Task: estimate the PBEsol+DMFT result for a Br-for-B substitution in hexagonal niobium diboride (on 1 of 16 sublattice sites).
Answer: largest screened d-shell local moment in the paramagnetic phase 0.110 μ_B and max. instantaneous d moment 1.698 μ_B

Task: estimate the AM05 result for a Pt-for-vanadium substitution in zircon-type bismuth vanadate (on 1 of 6 sublattice sites).
Answer: M$_{tot}$ per cell 1 μ_B and maximum local spin moment 0.362 μ_B

Q: What does DFT-PBEsol give for rhombohedral MgY$_{4}$Zn$_{2}$Al [R$\bar{3}$m, #166]?
A: The formation enthalpy is -0.29 eV per atom.

Task: estimate the DFT-r2SCAN result for the (11$\bar{2}$0) face of rhombohedral V$_{3}$PO$_{7}$ [R3m, #160] (8.0 Å thick layer).
Answer: VBM depth below vacuum 4.62 eV

Task: estimate the DFT-r2SCAN result for a Zn-for-Hg substitution in monoclinic Hg$_{2}$As$_{3}$Br [C2/c, #15] (on 1 of 12 sublattice sites).
Answer: substitution energy -0.45 eV

Q: What does SevenNet-0+D3(BJ) (machine-learned potential) give for trigonal Mg$_{4}$SiGeO$_{8}$ [P3m1, #156]?
A: The formation enthalpy is -2.64 eV per atom.

Task: estimate the optB88-vdW result for a neutral Ca vacancy in tetragonal Ca$_{2}$AgGa$_{6}$Sn [P$\bar{4}$m2, #115] (30-atom supercell).
Answer: density of states N(E) averaged over approximately E$_{F}$ ± 0.4 eV 0.289 states/eV per atom

Task: estimate the DFT-HSE06 result for a Hf-for-Sb substitution in orthorhombic Ag$_{3}$SbTe$_{4}$ [Pmn2$_{1}$, #31] (on 1 of 4 sublattice sites).
Answer: calculated largest energy gap near the Fermi level 1.000 eV and calculated energy gap between occupied and unoccupied states 0.000 eV

Q: What does r²SCAN+D3(BJ) give for a Bi-for-Cu substitution in delafossite copper aluminum oxide [R$\bar{3}$m, #166] (on 1 of 13 sublattice sites)?
A: The calculated energy gap between occupied and unoccupied states is 0.426 eV.

Task: estimate the DFT-HSE06 result for the (110) face of tetragonal FeCo$_{4}$ [I4/m, #87] (13.2 Å thick layer) (remark: doubtful: it includes the strain energy of another functional's geometry).
Answer: surface energy γ 2.28 J m-2

Q: What does DFT-PBEsol give for tetragonal K$_{2}$MnI$_{5}$ [I4mm, #107]?
A: The maximum local spin moment is 3.758 μ_B.

Task: estimate the DFT-r2SCAN result for a Pb-for-Sc substitution in tetragonal Sc$_{2}$CdSe$_{4}$ [I4$_{1}$/amd, #141] (on 1 of 8 sublattice sites).
Answer: calculated largest energy gap near the Fermi level 0.409 eV and calculated energy gap between occupied and unoccupied states 0.000 eV

Q: What does DFT-r2SCAN give for monoclinic Ba$_{2}$OsHO$_{6}$ [Cm, #8] (remark: not the ground state)?
A: The calculated largest energy gap near the Fermi level is 1.016 eV and the calculated energy gap between occupied and unoccupied states is 0.203 eV.

Q: What does EAM (force field) give for orthorhombic Ti$_{3}$TaW$_{4}$ [Cmm2, #35]?
A: The G$_{H}$ is 84.26 GPa, the VRH Young's modulus is 220.3 GPa, the Poisson's ratio from the Hill-averaged bulk and shear moduli is 0.307, the polycrystalline longitudinal sound velocity is 4.807 km/s, the polycrystalline shear wave velocity is 2.535 km/s and the elastic-constant Debye temperature T$_{D}$ is 329.6 K.

Task: estimate the DFT-HSE06 result for a Cd-for-Al substitution in rhombohedral Ga$_{4}$AlAsSb$_{4}$ [R3m, #160] (on 1 of 4 sublattice sites).
Answer: substitution energy 1.06 eV

Q: What does PET-OMAD-S (machine-learned potential) give for tetragonal Si$_{7}$C$_{5}$Ge$_{2}$ [I$\bar{4}$m2, #119]?
A: The G$_{H}$ is 89.51 GPa, the VRH Young's modulus is 225.9 GPa, the C$_{11}$ is 254.7 GPa, the C$_{12}$ is 84.61 GPa, the C$_{13}$ is 120.3 GPa and the C$_{33}$ is 267.9 GPa.